Formula, Symmetry, Case, Method, Remark, Result
NiCr2O7(100) surface, "P2_1, no. 4", on: cation, r2SCAN+U, -, H2O adsorption energy at a metal or metalloid cation site -1.02 eV; H2O adsorption energy minus NH3 adsorption energy on a metal/metalloid cation 0.41 eV
InRhO3 perovskite(121) surface, -, on: cation, r²SCAN, with the H2O split, H2O adsorption energy at a metal or metalloid cation site -2.25 eV; CO adsorption energy minus H2O adsorption energy on a metal/metalloid cation 0.10 eV
CrTiSbO6(100) surface, "Cmm2, no. 35", on: cation, r2SCAN+U, -, H2O adsorption energy at a metal or metalloid cation site -1.40 eV; NH3 adsorption energy at a metal or metalloid cation site -1.80 eV; H2O adsorption energy minus NH3 adsorption energy on a metal/metalloid cation 0.40 eV
LiHgSi3B3O12(001) surface, "P-1, no. 2", on: cation, r²SCAN, with the H2O split, H2O adsorption energy at a metal or metalloid cation site -1.01 eV; H2O adsorption energy minus NH3 adsorption energy on a metal/metalloid cation 0.39 eV
Cu3Cr2IrO6(100) surface, "C2/m, no. 12", on: cation, r2SCAN+U, -, H2O adsorption energy at a metal or metalloid cation site -1.30 eV; NH3 adsorption energy at a metal or metalloid cation site -1.89 eV; H2O adsorption energy minus NH3 adsorption energy on a metal/metalloid cation 0.59 eV
CuFe2Mo3O12(101) surface, "P-1, no. 2", on: cation, r2SCAN+U, -, H2O adsorption energy at a metal or metalloid cation site -0.76 eV; NH3 adsorption energy at a metal or metalloid cation site -1.13 eV; H2O adsorption energy minus NH3 adsorption energy on a metal/metalloid cation 0.37 eV
AuTaWO6(010) surface, "C222_1, no. 20", on: cation, r2SCAN+U, -, H2O adsorption energy at a metal or metalloid cation site -0.93 eV; NH3 adsorption energy at a metal or metalloid cation site -1.60 eV; H2O adsorption energy minus NH3 adsorption energy on a metal/metalloid cation 0.68 eV
TiO2(110) surface, "C2/m, no. 12", on: cation, r²SCAN, -, H2O adsorption energy at a metal or metalloid cation site -0.90 eV; NH3 adsorption energy at a metal or metalloid cation site -1.17 eV; H2O adsorption energy minus NH3 adsorption energy on a metal/metalloid cation 0.27 eV
Ni29Ir2O32(01-18) surface, "R-3m, no. 166", on: cation, r2SCAN+U, -, H2O adsorption energy at a metal or metalloid cation site -1.07 eV; NH3 adsorption energy at a metal or metalloid cation site -1.66 eV; H2O adsorption energy minus NH3 adsorption energy on a metal/metalloid cation 0.59 eV
TiBO3, C2/c, "(10-1) surface, on: cation", r2SCAN+U, -, H2O adsorption energy at a metal or metalloid cation site -1.27 eV; NH3 adsorption energy at a metal or metalloid cation site -1.34 eV; H2O adsorption energy minus NH3 adsorption energy on a metal/metalloid cation 0.08 eV
Cr2Mo3O12, R-3, "(01-12) surface, on: cation", r2SCAN+U, -, H2O adsorption energy at a metal or metalloid cation site -1.49 eV; NH3 adsorption energy at a metal or metalloid cation site -1.84 eV; H2O adsorption energy minus NH3 adsorption energy on a metal/metalloid cation 0.35 eV
AuWSbO6(001) surface, "C2, no. 5", on: cation, r2SCAN+U, -, H2O adsorption energy at a metal or metalloid cation site -1.42 eV; NH3 adsorption energy at a metal or metalloid cation site -2.21 eV; H2O adsorption energy minus NH3 adsorption energy on a metal/metalloid cation 0.79 eV
LaMn2AuTe2O12(001) surface, "P-1, no. 2", on: cation, r2SCAN+U, -, H2O adsorption energy at a metal or metalloid cation site -1.32 eV; NH3 adsorption energy at a metal or metalloid cation site -2.11 eV; H2O adsorption energy minus NH3 adsorption energy on a metal/metalloid cation 0.79 eV
Hg2GeO4(010) surface, "Fddd, no. 70", on: cation, r²SCAN, with the H2O split, H2O adsorption energy at a metal or metalloid cation site -1.04 eV
NiPtO3(01-12) surface, "R-3, no. 148", "on: cation, u: Ni 6", r2SCAN+U with 6 eV on Ni, with the H2O split, H2O adsorption energy at a metal or metalloid cation site -1.97 eV; H2O adsorption energy minus NH3 adsorption energy on a metal/metalloid cation 0.49 eV
PtHf7V8W4O48(010) surface, "P1, no. 1", -, r²SCAN, -, H2O adsorption energy at a metal or metalloid cation site -1.23 eV; NH3 adsorption energy at a metal or metalloid cation site -1.59 eV; H2O adsorption energy minus NH3 adsorption energy on a metal/metalloid cation 0.36 eV